Q: What does LAK on r²SCAN geometries give for a Ga atom (bonded to 4 O; 2.94 Å from the defect) at interstitial H (charge +1; as a hydroxyl; nearest metals Ga at 2.3 Å, In at 2.6 Å, Ga at 2.6 Å, Zn at 2.7 Å and Ga at 2.9 Å) in non-crystalline InGaZnO₄ (remark: such values missed their lab check; a learned potential made the glass)?
A: The quadrupole coupling C_Q of ⁷¹Ga is -16.3 MHz.